{"formula": "tetragonal As3La2MgNi4", "sg": "P-4m2", "xc": "r2SCAN", "Drude plasma frequency [eV]": 3.28, "root-mean-square Fermi velocity [×10⁵ m/s]": 3.35, "bulk resistivity × electron mean free path [×10⁻¹⁶ Ω m²]": 17.2, "lowest free-carrier plasma energy [eV]": 2.78, "plasma frequency along the direction where it is highest [eV]": 3.51, "ρ0λ along the best axis [×10⁻¹⁶ Ω m²]": 14.8}